Q: What does r²SCAN give for In2O3 (Ia-3) with Mn on 3.12% of the In sites (9.5×10²⁰ cm⁻³) (periodic array of neutral dopants, site beside 6 O, at the undoped r2SCAN lattice, site symmetry 2, no spin-orbit coupling) (remark: not checked against measurements; another form is close in energy, and other methods may prefer it)?
A: The conduction-band velocity normalised to the undoped value, after correction for supercell folding, at the energy to which one electron per dopant would fill the band is 0.96, the unfolded conduction band (CB) weight at the Fermi level for an electron density equal to the dopant density is 93 %, the contribution of manganese orbitals to the conduction band at the hypothetical Fermi surface for one electron per dopant is 3.3 % and the projected weight of the undoped conduction band on the atom to be replaced, at the level one electron per dopant would reach is 1.7 %.

Task: estimate the r2SCAN+rVV10 result for a near-interface Mo vacancy in the amorphous SiO₂/monolayer MoS₂ stack (3.1 Å into the 2D MoS₂ monolayer from interface 1, 6 S nearest neighbours) (remark: one site in one model; shallow levels aren't counted; includes a wider rearrangement of the stack; the carrier is trapped on other atoms nearby; a broken-symmetry spin state).
Answer: stable defect charge at EF = EV of 1L-MoS₂ 0.00 e and lowest-energy charge state when the Fermi level is at the conduction band edge of the MoS₂ monolayer -2 e

Q: What does r²SCAN give for vacant O site near the boundary between non-crystalline Y₂O₃ and non-crystalline SiO₂ (2.7 Å inside amorphous Y₂O₃ from interface 1, site with 4 bonds to Y, EF set at EV of amorphous Y₂O₃, exchange with O₂ molecules) (remark: one site in one model; not checked against measurements)?
A: The formation energy of the 0 charge state is 6.59 eV and the formation energy of the -1 charge state is 10.22 eV.

Task: estimate the r2SCAN+rVV10 result for a polar Pca2_1 Hf₀.₅Zr₀.₅O₂(001) slab between the Ti faces of two TiN(111) electrodes shorted together (8 cation planes thick, ordered alloy, rock-salt TiN strained to fit the film, abrupt single-domain model, polarization counted from cubic fluorite, polarized from bottom to top, with one added H atom between cation planes 6 and 7 from the bottom, one per 79 Å², neutral cell, planes counted from the interface that the polarization points away from) (remark: not checked against measurements; the film became distorted at an interface).
Answer: cation ⟨q_Bader⟩ in cation layer 7 2.62 e and cation ⟨q_Bader⟩ in cation layer 8 1.94 e

Q: What does HSE06 on r2SCAN geometries give for InAlP2 (P-4m2) with Zn on 6.25% of the In sites (6.8×10²⁰ cm⁻³) (ordered alloy, periodic array of neutral dopants, at the undoped r2SCAN lattice, no spin-orbit coupling) (remark: this method missed its lab check)?
A: The theoretical bandgap shift of the undoped host with the same number of holes and a uniform compensating background is -0.005 eV, the conductivity effective mass of the undoped host with an equal hole concentration in jellium is 0.621 m0 and the unscreened plasma energy of the undoped host at the same hole concentration with a jellium background is 1.23 eV.

Task: estimate the HSE06 result for Ag-doped tetragonal (P42/nmc) HfO₂ with Ag on 6.25% of cation sites and compensating vacancies on 4.69% of O sites (zero pressure, one Hf₃₀Ag₂O₆₁ SQS) (remark: not checked against measurements; the tetragonal cell is distorted, and is tetragonal only on average).
Answer: direction-averaged optical permittivity 4.37

Task: estimate the r2SCAN+rVV10//rev-vdW-DF2 result for O₂ adsorbed on the Rh(111) surface precovered with 9.9 × 10^14 CO/cm² (lateral cell area: 1.01 nm²) (remark: the same calculation in rev-vdW-DF2 missed its lab check on clean surfaces; an adsorbed state may be short-lived; the slab's lower magnetic state isn't used).
Answer: change in adsorbate binding energy from the clean surface (positive = weakened, negative = strengthened) 0.62 eV

Task: estimate the r²SCAN result for a suspended (101)-oriented film, 1.12 nm in thickness, of copper dialuminide (CuAl₂) (space group I4/mcm) (18 atomic layers thick, terminated on each side by Al 0.34 Å above the next Cu plane before relaxation, ordered top-side H adsorption at 4.3×10¹⁴ atoms/cm², [010] transport at 300 K) (remark: not checked against measurements).
Answer: Sharvin conductance per unit width 7.25 G₀/nm, area-specific ballistic conductance G_bal/A 0.500 ×10¹⁵ S/m², ballistic conductance per unit area relative to bulk 0.539 and σ/σ_bulk (same constant τ) 0.321

Task: estimate the r2SCAN on HSE06 geometries result for a Be–B defect pair (Be_Ga–B_Ga) in alpha-gallium(III) nitride (charge 0, spin 1/2, about Cs symmetry, nucleus: Ga with 4 N at 1.94 to 1.98 Å, 4.02 Å from the atom with the most spin, mean of 2 alike).
Answer: e²qQ/h for ⁶⁹Ga -8.58 MHz and net unpaired spin inside the atomic Voronoi polyhedron 0.005 electrons

Q: What does HSE06 give for an O vacancy near the interface of amorphous ZrO2 on amorphous Al2O3 (4.1 Å into the amorphous Al2O3 from interface 1, at a site bonded to 3 Al) (remark: one site in one model)?
A: The total spin magnetization in charge state 0 is 0.00 μB and the shortest distance between Al atoms on opposite sides of the vacancy, charge state 0 is 2.49 Å.

Task: estimate the r2SCAN with a full core hole result for an O atom (neighbours Ga at 1.87 Å (which has 4 O), Zn at 2.03 Å (4 O), In at 2.06 Å (3 O), Zn at 2.17 Å (4 O); 3.27 Å from the defect) at an O vacancy (charge +2; the missing O was bonded to 2 In and 2 Zn; nearest metals In at 2.4 Å, In at 2.4 Å, Zn at 2.6 Å, Zn at 3.4 Å and Zn at 3.5 Å) in amorphous In-Ga-Zn oxide (In:Ga:Zn = 2:1:3) (1 eV broadening, energy scale calibrated to ZnO's measured peak) (remark: such values missed their lab check; a learned potential made the glass).
Answer: photon energy at which the O K-edge absorption cross section first reaches 0.25 Mb 530.97 eV, spectral centroid Ec of the oxygen K-edge absorption in the range 528 to 548 eV 538.60 eV, energy of the 1st of 4 peaks in the oxygen K-edge X-ray absorption spectrum 531.4 eV, energy of the 2nd of 4 peaks in the O K-edge XANES 534.3 eV, energy position of peak 3 of 4 in the O K-edge absorption spectrum 537.8 eV and O K-edge XAS peak position (4th of 4 peaks) 541.1 eV

Task: estimate the DD-PBE0 on HSE06 geometries result for Re on the Ga site (Re_Ga) in β-gallia (charge +3, spin 1/2, on the Ga site with 6 O at a mean 2.00 Å, about Cs symmetry, nucleus: Ga with 6 O at 1.89 to 2.16 Å, 3.17 Å from the atom with the most spin, mean of 2 alike).
Answer: e²qQ/h for ⁶⁹Ga 18.6 MHz and net unpaired spin inside the atomic Voronoi polyhedron 0.012 electrons

Q: What does r2SCAN ΔSCF on r2SCAN+rVV10 geometries give for a C atom (bonded to 3 H and C) of intact adsorbed EtSH on (1̄11) face of monoclinic-phase HfO₂ hydroxylated to 2.3 terminal and 2.3 bridging OH nm⁻² with 2.3 coadsorbed H₂O nm⁻² (θ = 0.76 nm⁻²) (remark: not checked against measurements)?
A: The C 1s core-level shift (CLS) with respect to carbon bonded to 3 H and one C in the free ethanethiol molecule is -0.78 eV, the initial-state part of the C 1s shift (relative to C bonded to 3 H and C in gaseous EtSH) is 0.41 eV and the final-state (screening) part of the C 1s shift (relative to C bonded to 3 H and C in gaseous EtSH) is -1.19 eV.

Q: What does r2SCAN+rVV10//rev-vdW-DF2 give for the reaction PtF6* + Zn* → PtF5* + ZnF* on Pt(111) (remark: this method puts whole depositions too far uphill)?
A: The surface reaction energy ΔE, each adsorbate in its own cell is -1.53 eV.

Task: estimate the r²SCAN result for an α-In2Se3-type monolayer of GaInSSe2 (Se-Ga-S-In-Se from the bottom) (the polar form is the one with its fourfold metal below, in a form with the polarity reversed, on its own relaxed lattice) (remark: not checked against measurements).
Answer: total energy minus that of the polar structure 597.39 meV per 5-atom cell

Task: estimate the TASK on r2SCAN geometries result for antimony-doped CdTe (F-43m) with a dopant concentration of 9.0×10²⁰ atoms/cm³ (6.25% of the tellurium replaced) (without spin-orbit coupling, r2SCAN+rVV10 cell size and shape kept as before doping, periodically spaced neutral dopants) (remark: the same calculation in HSE06 missed its lab check; the mass is rough, as the band is strongly mixed).
Answer: optical (conductivity) effective mass of holes 0.625 m0 and bare free-carrier plasmon energy 1.41 eV

Q: What does HSE06 give for Ir on Zn's site in wurtzite ZnO (space group P63mc) (charge +2, spin 1/2, about Cs symmetry, nucleus: O with 4 Zn at 1.94 to 1.98 Å, 5.05 Å from the atom with the most spin, mean of 2 alike) (remark: sensitive to the k-mesh)?
A: The oxygen-17 quadrupole coupling constant (QCC) is -0.41 MHz, the nuclear quadrupole coupling asymmetry η is 0.17, the net unpaired spin inside the atomic Voronoi polyhedron is 0.005 electrons and the atomic p spin population ρp (PAW sphere) is 0.004 electrons.

Q: What does ωB97M-V/SMD//B3LYP-D4 give for the aqueous cleavage of the Si-Si bond of Si(OH)3-SiH2PH2 (a cluster model of phosphorus-doped silicon) by F⁻ (3 extra explicit H2O, [etchant] = 1 M, associative pathway) (remark: this method missed its lab check)?
A: The electronic energy of the reactant complex relative to the isolated reactants is -61.2 kJ mol⁻¹, the electronic energy of transition state 1 (silicon–fluorine bond formation) referenced to the infinitely separated reactants is -43.3 kJ mol⁻¹, the electronic energy ΔE of the addition intermediate referenced to the free reactants is -51.9 kJ mol⁻¹, the relative electronic energy of TS2 (Si-Si breaking and H transfer) vs. separated reactants is -20.1 kJ mol⁻¹ and the ΔE_elec of the product complex vs. separated reactants is -148.0 kJ mol⁻¹.

Q: What does LAK with a full core hole on r2SCAN geometries give for an O atom (of a hydroxyl; neighbours Zn at 2.02 Å (which has 4 O), Zn at 2.13 Å (5 O), In at 2.24 Å (6 O); H at 0.982 Å; 0.98 Å from the defect) at interstitial H (charge +1; as a hydroxyl; nearest metals Zn at 2.3 Å, In at 2.6 Å, In at 2.6 Å, Zn at 2.6 Å and In at 2.9 Å) in amorphous In-Zn oxide (In:Zn = 2:1) (remark: such values missed their lab check; a learned potential made the glass)?
A: The ΔE_onset (O K-edge XAS, relative to the same atom without the defect) is 2.45 eV and the O K-edge absorption centroid shift relative to the same atom without the defect is 0.96 eV.

Q: What does r2SCAN-D4//ωB97X-D3(BJ) give for the gas-phase protolysis Pt(CH3)(NH2)(cod) + NH3 → Pt(NH2)2(cod) + CH4 (cod: 1,5-cyclooctadiene) (remark: the same calculation in ωB97M-V missed its lab check on activation energies)?
A: The ΔH‡(298 K) relative to separated reactants on the singlet surface is 168.8 kJ mol⁻¹.

Task: estimate the r2SCAN+rVV10 result for the band of the C-C stretch of CH bonded to two C and Ru (mixed with the bend of CH bonded to two C and two Ru; the 4th highest in wavenumber of 4 such; one mode per cell) at the reacting site after the step RuCp2 → C10H9Ru* + H* (RuCp2 dissociates at a C-H bond of a ring) on bare Ru(0001) surface (A_cell = 1.0 nm²) (remark: the product may have lower forms).
Answer: avg. bond length (stretching bonds) 1.428 Å, bond-parallel Cartesian force constant k∥ between the two bonded atoms 27.5 eV/Å² and band composition (share of the assigned motion) 44 %

Q: What does r2SCAN ΔSCF on r2SCAN+rVV10 geometries give for a C atom (in C2H6Al; bonded to 3 H and Al, and to Ir of the surface) of the adsorbed product of the step AlHMe2 → AlMe2* + H* on pristine Ir(111) (θ = 0.98 nm⁻²) (remark: not checked against measurements; the product may have lower forms)?
A: The core-level C 1s binding-energy shift (relative to C bonded to 3 H and Al in gaseous AlHMe2, after adding the adsorbate-free surface's work function) is -0.50 eV, the initial-state part of the C 1s shift (relative to C bonded to 3 H and Al in gaseous AlHMe2, after adding the adsorbate-free surface's work function) is 2.48 eV and the final-state (screening) part of the C 1s shift (relative to C bonded to 3 H and Al in gaseous AlHMe2, after adding the adsorbate-free surface's work function) is -2.98 eV.

Task: estimate the r²SCAN result for Ge on the Zn site (Ge_Zn) in zinc-blende ZnSe (lowest-energy structure taken separately for each charge) (remark: not checked against measurements).
Answer: trace of the relaxation volume tensor for q = +1, EF at the VBM 12.4 Å³, relaxation volume in charge state +1 with the Fermi level at the conduction band minimum 22.9 Å³, formation energy shift per percent of tensile biaxial (001) strain, q = +1, at EF = EV -42 meV/% and dE^f/dε under [110] uniaxial tension, charge state +1, EF = EV -21 meV/%

Task: estimate the GGA-PBEsol result for Ag-segregated Ru(0001)/TaN(0001) coincidence interface, with TaN in the WC prototype and N-terminated (one solute per 1.01 nm² of interface, lattice-matched at 16:13 surface cells with a 13.9° twist, mismatch strain of 2.2% and 2.2% taken up by TaN) (remark: the same calculation in r2SCAN missed its lab check; an idealized interface, with no sites tried inside the TaN; the fracture surfaces are metastable).
Answer: Rice-Wang ΔW_sep per solute, solute retained on the cleaved Ru surface (< 0 embrittling) -0.91 eV

Task: estimate the GGA-PBEsol result for the band of the rock of CH3 bonded to C (mixed with the rock of CH3 bonded to N; C-C stretch of CH3 bonded to C; the highest in wavenumber of 3 such; 5 modes per cell) at the reacting site after the step Hf(NEtMe)4 → Hf(NEtMe)3* + NEtMe* on clean p(2×2)-reconstructed Ge(100) surface with asymmetric dimers (A_cell = 1.3 nm²) (remark: not checked against measurements; another conformer than in r2SCAN+rVV10; the product may have lower forms).
Answer: surface-normal component of the infrared intensity per cell 2.6 km/mol

Q: What does ωB97M-V/C-PCM//B3LYP-D4 give for the aqueous cleavage of the Si-O bond of Si(CH3)3-OSiH3 (a cluster model of a low-k organosilicate) by HF with acetic acid (direct reaction with 1 M pre-associated etchant without forming an adduct, 3 extra explicit solvent waters) (remark: this method missed its lab check)?
A: The relative Gibbs energy of the pre-reactive complex (25 °C, separated reactants as zero) is 32.0 kJ mol⁻¹.

Task: estimate the ωB97M-V//ωB97X-D3(BJ) result for gaseous YCp2(SiH3) (name: bis(cyclopentadienyl)(silyl)yttrium).
Answer: proportion of Si 3p character in the vertically ionised molecular orbital 62 %, proportion of Y 4d character in the vertically ionised molecular orbital 10 %, proportion of H 1s character in the vertically ionised molecular orbital 10 %, proportion of Si 3s character in the vertically ionised molecular orbital 6 %, proportion of Y 5s character in the vertically ionised molecular orbital 6 % and r_rms (ionized orbital, vertical ionization) 1.7 Å

Task: estimate the LAK on r2SCAN geometries result for an O atom (bonded to 4 In; 3.96 Å from the defect) at interstitial H (charge +1; as a hydroxyl; nearest metals In at 2.6 Å, In at 2.6 Å, In at 2.6 Å, In at 2.8 Å and In at 3.2 Å) in amorphous In-Ga oxide (In:Ga = 3:1) (remark: such values missed their lab check; a learned potential made the glass; includes a lasting rearrangement of the glass; the sign means little, as η is near 1).
Answer: ¹⁷O quadrupole coupling constant (C_Q) 1.22 MHz

Q: What does r²SCAN give for a Ga atom (bonded to 5 O; 2.35 Å from the defect) at interstitial H (charge -1; as a hydroxyl; nearest metals Ga at 2.3 Å, In at 2.7 Å, In at 2.8 Å, In at 3.1 Å and Ga at 3.2 Å) in amorphous InGaZnO_x (In/Ga/Zn molar ratio 2/3/1) (remark: such values missed their lab check; a learned potential made the glass; it may ionize in a larger cell; metals trap two of the electrons, and in HSE06 such forms are almost never as stable as charge +1)?
A: The ⁷¹Ga quadrupole coupling constant (C_Q) is 13.4 MHz and the asymmetry parameter of the nuclear quadrupole interaction is 0.40.

Task: estimate the r2SCAN+rVV10 result for the band of the Si-O stretch of O bonded to Hf and Si (mixed with the antisymmetric Hf-O stretch of O bonded to Hf and Si; Si-O stretch of OH bonded to Si; the lower in wavenumber of 2 such; one mode per cell) at the reacting site after the step O-H* + O-HfI3* → (O)2HfI2* + HI (earlier: HfI4 binds at O-H and loses I as HI) on a-SiO₂ surface at a coverage of 4.1 OH/nm² (A_cell = 1.5 nm²) (remark: one small patch, and a learned potential made the glass; the product may have lower forms).
Answer: avg. bond length (stretching bonds) 1.616 Å, bond-parallel Cartesian force constant k∥ between the two bonded atoms 24.4 eV/Å² and band composition (share of the assigned motion) 51 %

Q: What does r2SCAN on r2SCAN+rVV10 geometries give for a surface O atom (bonded to 2 H and Zr; donating an H bond to O; 0.5 Å above the adsorbate-free surface's top heavy atom) beside reacted 2,2,6,6-tetramethyl-3,5-heptanedione (enol) (split into C11H19O2 (on Zr) and H (on O)) on hydroxylated m-ZrO₂(1̄11) at a bridging OH coverage of 4.5 nm⁻² (θ = 0.56 nm⁻²) (remark: other products may be lower)?
A: The Bader atomic charge q(O) in the electronic ground state is -1.34 e and the O Bader charge (core-hole state, incl. hole charge) is -0.84 e.

Q: What does ωB97M-V/C-PCM//B3LYP-D4 give for Nb–O bond cleavage in NbO(OH)₂-ONbO(OH)₂ (a cluster model of Nb₂O₅) by OH⁻ in aqueous solution (3 additional explicit water molecules, 1 M etchant, hydrolysis) (remark: this method missed its lab check; in ωB97M-V/SMD it lies below a neighboring minimum, so is no barrier from that side; includes the metal's uptake of water; the metal may hold too few waters; forms with a further bridge, which can be much lower, were left out)?
A: The Gibbs energy of activation Δ‡G from separated reactants (niobium–oxygen bond cleavage, T = 25 °C) is -101.8 kJ mol⁻¹.